DFT results

When the 121Sb Mössbauer spectrum of CuEuSb (space group #194) is calculated with r2SCAN, the isomer shift against InSb (Sb) is 2.08 mm/s, the quadrupole coupling (Sb) is 3.39 mm/s, the field gradient Vzz (Sb) is -7.74 ×10²¹ V/m² and the field gradient's asymmetry (Sb) is 0.00.
We ran r2SCAN on the 121Sb Mössbauer spectrum of MgSbAsO6 (space group #163) and found that its isomer shift against InSb (Sb) is 8.06 mm/s, its quadrupole coupling (Sb) is -2.98 mm/s, its field gradient Vzz (Sb) is 6.80 ×10²¹ V/m² and its field gradient's asymmetry (Sb) is 0.00.
We ran r2SCAN on the 121Sb Mössbauer spectrum of Hf6TiSb2 (space group P-62m) and found that its isomer shift against InSb (Sb) is 2.35 mm/s, its quadrupole coupling (Sb) is -0.64 mm/s, its field gradient Vzz (Sb) is 1.47 ×10²¹ V/m² and its field gradient's asymmetry (Sb) is 0.00.
We ran r²SCAN+rVV10 on the 121Sb Mössbauer spectrum of SbTeSe (space group #12) and found that its isomer shift against InSb (Sb) is -4.72 mm/s, its quadrupole coupling (Sb) is 6.83 mm/s, its field gradient Vzz (Sb) is -15.6 ×10²¹ V/m² and its field gradient's asymmetry (Sb) is 0.16.
When the 121Sb Mössbauer spectrum of Cu3SbSe4 (space group I-42m) is calculated with r2SCAN, the isomer shift against InSb (Sb) is -2.56 mm/s, the quadrupole coupling (Sb) is -0.19 mm/s, the field gradient Vzz (Sb) is 0.44 ×10²¹ V/m² and the field gradient's asymmetry (Sb) is 0.00.
We ran r²SCAN+rVV10 on the 121Sb Mössbauer spectrum of Rh2LaBaSb2 (space group #164) and found that its isomer shift against InSb (Sb) is 1.59 mm/s and its quadrupole coupling (Sb) is -0.70 mm/s.
When the 121Sb Mössbauer spectrum of Rh2MgSb (space group #123) is calculated with r2SCAN, the isomer shift against InSb (Sb) is 2.46 mm/s, the quadrupole coupling (Sb) is 0.43 mm/s, the field gradient Vzz (Sb) is -0.98 ×10²¹ V/m² and the field gradient's asymmetry (Sb) is 0.00.
When the 121Sb Mössbauer spectrum of Ir3Ba2SbO12 (space group #5) is calculated with r2SCAN, the isomer shift against InSb (Sb) is 7.51 mm/s, the quadrupole coupling (Sb) is -1.79 mm/s, the field gradient Vzz (Sb) is 4.08 ×10²¹ V/m² and the field gradient's asymmetry (Sb) is 0.18.
When the 121Sb Mössbauer spectrum of Ni2Y2Sb (space group #127) is calculated with r2SCAN, the isomer shift against InSb (Sb) is 1.86 mm/s, the quadrupole coupling (Sb) is 7.89 mm/s, the field gradient Vzz (Sb) is -18.0 ×10²¹ V/m² and the field gradient's asymmetry (Sb) is 0.00.
When the 121Sb Mössbauer spectrum of SrSbTeO6 (space group #163) is calculated with r2SCAN, the isomer shift against InSb (Sb) is 7.48 mm/s, the quadrupole coupling (Sb) is -1.74 mm/s, the field gradient Vzz (Sb) is 3.98 ×10²¹ V/m² and the field gradient's asymmetry (Sb) is 0.00.
We ran r²SCAN+rVV10 on the 121Sb Mössbauer spectrum of CuAg2SbTe4 (space group #121) and found that its isomer shift against InSb (Sb) is -2.44 mm/s, its quadrupole coupling (Sb) is 0.11 mm/s, its field gradient Vzz (Sb) is -0.24 ×10²¹ V/m² and its field gradient's asymmetry (Sb) is 0.00.
When the 121Sb Mössbauer spectrum of CuMg14Sb (space group #187) is calculated with r2SCAN, the isomer shift against InSb (Sb) is -1.08 mm/s, the quadrupole coupling (Sb) is -3.70 mm/s, the field gradient Vzz (Sb) is 8.45 ×10²¹ V/m² and the field gradient's asymmetry (Sb) is 0.00.
We ran r2SCAN on the 121Sb Mössbauer spectrum of Ce2SbS5Br (space group #14) and found that its isomer shift against InSb (Sb) is -3.84 mm/s, its quadrupole coupling (Sb) is 11.35 mm/s, its field gradient Vzz (Sb) is -25.9 ×10²¹ V/m² and its field gradient's asymmetry (Sb) is 0.31.
We ran r²SCAN+rVV10 on the 121Sb Mössbauer spectrum of YSbS3 (space group #11) and found that its isomer shift against InSb (Sb) is -5.94 mm/s, its quadrupole coupling (Sb) is 6.97 mm/s, its field gradient Vzz (Sb) is -15.9 ×10²¹ V/m² and its field gradient's asymmetry (Sb) is 0.36.
When the 121Sb Mössbauer spectrum of Cs3SbO3 (space group #198) is calculated with r²SCAN+rVV10, the isomer shift against InSb (Sb) is 1.25 mm/s, the quadrupole coupling (Sb) is 11.63 mm/s, the field gradient Vzz (Sb) is -26.5 ×10²¹ V/m² and the field gradient's asymmetry (Sb) is 0.00.
When the 121Sb Mössbauer spectrum of Pt6La2SiSb (space group #59) is calculated with r2SCAN, the isomer shift against InSb (Sb) is 1.99 mm/s, the quadrupole coupling (Sb) is 5.62 mm/s, the field gradient Vzz (Sb) is -12.8 ×10²¹ V/m² and the field gradient's asymmetry (Sb) is 0.75.
We ran r²SCAN+rVV10 on the 121Sb Mössbauer spectrum of SnRb2Sb2Se6 (space group #147) and found that its isomer shift against InSb (Sb) is -3.75 mm/s, its quadrupole coupling (Sb) is 10.77 mm/s, its field gradient Vzz (Sb) is -24.6 ×10²¹ V/m² and its field gradient's asymmetry (Sb) is 0.00.
We ran r2SCAN on the 121Sb Mössbauer spectrum of CaRh2Sb2 (space group C2/m) and found that its isomer shift against InSb (Sb) is 1.01 mm/s, its quadrupole coupling (Sb) is -10.39 mm/s, its field gradient Vzz (Sb) is 23.7 ×10²¹ V/m² and its field gradient's asymmetry (Sb) is 0.15.
We ran r²SCAN+rVV10 on the 121Sb Mössbauer spectrum of LiRbSbCl6 (space group #149) and found that its isomer shift against InSb (Sb) is -4.26 mm/s, its quadrupole coupling (Sb) is 0.16 mm/s, its field gradient Vzz (Sb) is -0.37 ×10²¹ V/m² and its field gradient's asymmetry (Sb) is 0.00.
We ran r²SCAN+rVV10 on the 121Sb Mössbauer spectrum of CdSrBaSbP (space group #36) and found that its isomer shift against InSb (Sb) is 1.04 mm/s, its quadrupole coupling (Sb) is 9.58 mm/s, its field gradient Vzz (Sb) is -21.9 ×10²¹ V/m² and its field gradient's asymmetry (Sb) is 0.64.
We ran r2SCAN on the 121Sb Mössbauer spectrum of AlTi4Sb (space group #12) and found that its isomer shift against InSb (Sb) is 2.14 mm/s, its quadrupole coupling (Sb) is -4.79 mm/s, its field gradient Vzz (Sb) is 10.9 ×10²¹ V/m² and its field gradient's asymmetry (Sb) is 0.57.
When the 121Sb Mössbauer spectrum of AgSnSbSe3 (space group P21/m) is calculated with r²SCAN+rVV10, the isomer shift against InSb (Sb) is -6.64 mm/s, the quadrupole coupling (Sb) is 3.09 mm/s, the field gradient Vzz (Sb) is -7.06 ×10²¹ V/m² and the field gradient's asymmetry (Sb) is 0.21.
We ran r2SCAN on the 121Sb Mössbauer spectrum of RuGaSbO6 (space group #102) and found that its isomer shift against InSb (Sb) is 7.14 mm/s, its quadrupole coupling (Sb) is -2.59 mm/s, its field gradient Vzz (Sb) is 5.90 ×10²¹ V/m² and its field gradient's asymmetry (Sb) is 0.31.
We ran r2SCAN on the 121Sb Mössbauer spectrum of RbSbF6 (space group #148) and found that its isomer shift against InSb (Sb) is 9.99 mm/s, its quadrupole coupling (Sb) is 0.78 mm/s, its field gradient Vzz (Sb) is -1.79 ×10²¹ V/m² and its field gradient's asymmetry (Sb) is 0.00.